Computed values

Formula & System & Theory & Remark & 0/-1 CTL relative to the In0.5Ga0.5As VBM [eV] & Trap depth below the In0.5Ga0.5As conduction band edge, 0/-1 transition [eV] & Et − Ev (0/-1), a-Al2O3 [eV] & E_CBM(a-Al2O3) − ε(0/-1) [eV] \\
\hline
As vacancy near the interface of Al2O3 on an As-terminated In0.5Ga0.5As(001) surface & 1.1 Å into the In0.5Ga0.5As from interface 1, the upper As-terminated (001) face of In0.5Ga0.5As against Al2O3, at a site bonded to 1 Al + 1 Ga + 1 In & HSE06 & one site in one model; one charge is only metastable; a charge may be bound only by the small cell; this method missed its lab check & 1.06 & -0.54 & 5.13 & 0.31 \\